DFT-LDA gives LaLu3Te2SeS [Pm] a DOS within ~0.4 eV of E_F of 0.423 states/eV per atom.
r2SCAN+SOC gives gallium incorporated on the silicon sublattice (Ga_{Si}) in LuAuSi [P-6m2] (substitution level 1/8) (remark: doubtful: it includes the strain energy of another functional's geometry) a substitution energy of -0.3 eV.
HSE gives nickel incorporated on the palladium sublattice (Ni_{Pd}) in CaYRhPd [F-43m] (substitution level 1/8) (remark: doubtful: it includes the strain energy of another functional's geometry) a substitution energy of 1.5 eV.
GGA-PBEsol predicts that zinc incorporated on the indium sublattice (Zn_{In}) in Mg7In [C2/m] (substitution level 1/4) has a DOS within ~0.4 eV of E_F of 0.420 states/eV per atom.
GGA-PBEsol predicts that ZnGaNS [Pmc21] has a G_Hill of 56.38 GPa, a Hill Young's modulus E_H of 146.1 GPa, a Poisson's ratio (Hill) of 0.295, a longitudinal sound speed in the polycrystalline material of 6.208 km s⁻¹, a S-wave velocity of the polycrystalline material of 3.345 km s⁻¹ and a Θ_D (elastic) of 451.5 K.
AM05 gives arsenic incorporated on the antimony sublattice (As_{Sb}) in ZrPd2Sb [P63/mmc] (substitution level 1/8) (remark: doubtful: it includes the strain energy of another functional's geometry) a substitution energy of 0.3 eV.
r²SCAN gives La2ScPt4Al3 [C222] a DOS within ~0.4 eV of E_F of 0.697 states/eV per atom.
GGA-PBEsol predicts that Ti4Fe5Ga(110) [P4/mmm] (4.1 Å thick layer) (remark: doubtful) has a work function Φ of 4.3 eV.
HSE gives CmCl3(10-10) [P63/m] (12.7 Å thick layer) an E_vac − E_CBM of 3.2 eV.
GGA-PBEsol predicts that IrRh2Zn [I4/mmm] has a DOS within ~0.2 eV of E_F of 0.739 states/eV per atom and an avg. Fermi velocity v_F of 3.577 10⁵ m/s.
rev-vdW-DF2 gives Cr3TeSe8 [P-3m1] a DOS within ~0.4 eV of E_F of 0.563 states/eV per atom, a spin polarisation near the Fermi level of 45.14 %, a G_Hill of 20.36 GPa, a Hill Young's modulus E_H of 53.26 GPa, a C11 of 102.5 GPa and a C12 of 35.01 GPa.
GGA-PBEsol gives MnGa4Al [I4/mcm] a DOS within ~0.4 eV of E_F of 0.634 states/eV per atom, a spin polarisation near the Fermi level of -8.09 % and a largest atomic spin magnetic moment of 1.205 Bohr magnetons.
r²SCAN predicts that IrCo2Pt(11-20) [R-3m] (4.0 Å thick layer) has a DOS within ~0.2 eV of E_F of 0.935 states/eV per atom and a largest atomic spin magnetic moment of 2.219 Bohr magnetons.
HSE gives CsHgFCl2 [P21/m] an electron band mass of 0.54 m0.
r2SCAN+rVV10 gives Ba3AlO [Pm-3m] a V/N of 32 Å^3/atom.
optPBE-vdW predicts that neutral silicon on the germanium site (Si_{Ge}) (site 3 of 3) in Co8Ge5Si3 [R3] (32 atoms/cell) has a DOS within ~0.4 eV of E_F of 0.549 states/eV per atom.